compound	space group	system	method	lattice parameter a [Å]	b-axis length [Å]	c [Å]	density ρ [g/cm3]	mean distance to the closest neighbouring atom [Å]	shortest Ir nearest-neighbour distance [Å]
IrNi5	C2/m	+0.8% [001] uniaxial strain	PBEsol	7.934	3.518	5.046	12.11	2.483	2.500